Calculated properties

galena (PbS) [Fm-3m], P substituting for S, 1 in 16 by PBE -> lattice constant a 5.993 Å, mean distance from the doped site to its 6 nearest neighbours 2.938 Å, change in volume per atom -0.749 %
trigonal PtAuSn2 [P-3m1] by PBE -> lattice constant a 4.278 Å, lattice constant c 5.610 Å
CuIn2 [C2/m] by PBEsol -> lattice constant a 5.744 Å, lattice constant b 3.256 Å, lattice constant c 6.362 Å, density 8.184 g/cm³, mean distance to the nearest neighbour 2.687 Å, β of the conventional cell 90.08 °
Ag [R-3m], Au substituting for Ag (site 1 of 2), 16.7% Au by r²SCAN -> lattice constant a 2.887 Å, lattice constant c 21.63 Å, mean distance from the doped site to its 12 nearest neighbours 2.914 Å, change in volume per atom 0.038 %
GaAlN2 [Cm], Ge substituting for Ga (site 1 of 3), 1 in 9 by r²SCAN -> lattice constant a 11.60 Å, lattice constant b 3.153 Å, lattice constant c 7.482 Å, mean distance from the doped site to its 4 nearest neighbours 1.905 Å, change in volume per atom 1.093 %
trigonal InGa2PAs2 [P3m1], substitutional silicon on the gallium site (next to 1 As and 3 P), Si doping level: 5.56% by PBE -> lattice constant a 4.117 Å, lattice constant c 10.09 Å, mean distance from the doped site to its 4 nearest neighbours 2.396 Å, change in volume per atom 0.189 %
rhombohedral CdZnSeTe [R3m], substitutional bismuth on the zinc site, 1/7 substitution by LDA -> lattice constant a 4.285 Å, lattice constant c 20.99 Å, mean distance from the doped site to its 4 nearest neighbours 2.947 Å, change in volume per atom 2.918 %
CuFeSe2 [P4/nmm] by rev-vdW-DF2 -> lattice constant a 3.644 Å, lattice constant c 11.23 Å
monoclinic GeSi4C5 [Cm], substitutional arsenic on the carbon site (site 4 of 5), 1/15 substitution by PBE -> lattice constant a 10.55 Å, lattice constant b 3.179 Å, lattice constant c 7.772 Å, mean distance from the doped site to its 4 nearest neighbours 2.253 Å, change in volume per atom 4.857 %
Al2CO [P-6m2], Sn substituting for Al (next to 3 C and 2 O), 1 in 16 by PBEsol -> lattice constant a 3.519 Å, lattice constant c 4.162 Å, mean distance from the doped site to its 5 nearest neighbours 2.168 Å, change in volume per atom 5.927 %
SnGe [R-3m] by PBE -> lattice constant a 4.383 Å, lattice constant c 21.80 Å, density 5.257 g/cm³, mean distance to the nearest neighbour 2.658 Å, shortest distance between two atoms other than H 2.632 Å
tetragonal RuCuAl4 [P4/mmm], substitutional zinc on the aluminum site, Zn doping level: 12.5% by r²SCAN -> lattice constant a 4.273 Å, lattice constant c 5.389 Å, mean distance from the doped site to its 10 nearest neighbours 2.762 Å, change in volume per atom -0.317 %
orthorhombic ScNbSi4 [Amm2] by PBE -> lattice constant a 3.628 Å, lattice constant b 3.638 Å, lattice constant c 14.35 Å, density 4.386 g/cm³, mean distance to the nearest neighbour 2.545 Å, shortest distance between two atoms 2.397 Å
monoclinic GeSi3 [P2/m], substitutional aluminum on the silicon site (next to 1 Ge and 3 Si), 1/24 substitution by r²SCAN -> lattice constant a 6.742 Å, lattice constant b 3.896 Å, lattice constant c 6.750 Å, mean distance from the doped site to its 4 nearest neighbours 2.436 Å, change in volume per atom 0.811 %
TaNbAsP [Imm2] by PBE -> lattice constant a 3.390 Å, lattice constant b 3.417 Å, lattice constant c 11.61 Å, density 9.380 g/cm³, mean distance to the nearest neighbour 2.564 Å, shortest distance between two atoms 2.534 Å
orthorhombic MgZnSiO4 [Imma], substitutional aluminum on the zinc site, 1/4 substitution by PBEsol -> lattice constant a 5.729 Å, lattice constant b 5.792 Å, lattice constant c 8.114 Å, mean distance from the doped site to its 6 nearest neighbours 1.956 Å, change in volume per atom 0.580 %